compound  case  method  remark  isotropic HFCC for ¹³C [MHz]  ¹³C anisotropic hyperfine parameter b (A∥ = a + 2b) [MHz]  N↑ − N↓ in the atom's Voronoi cell [electrons]
3C-silicon carbide  Fe(Si), 3C polytype, charge +1, spin 1/2, about D2d symmetry, nucleus: C with 1 Fe at 1.89 Å and 3 Si at 1.91 to 1.92 Å, 1.89 Å from the atom with the most spin, mean of 4 alike  DD-PBE0 on HSE06 geometries  the ground state is unsure; may be spin-contaminated  -25.3  -5.93  -0.077
cubic diamond (carbon)  Co(C), charge -1, spin 1, about C3v symmetry, nucleus: C with 4 C at 1.52 to 1.56 Å, 2.49 Å from the atom with the most spin, mean of 3 alike  DD-PBE0 on HSE06 geometries  -  -4.52  0.70  -0.003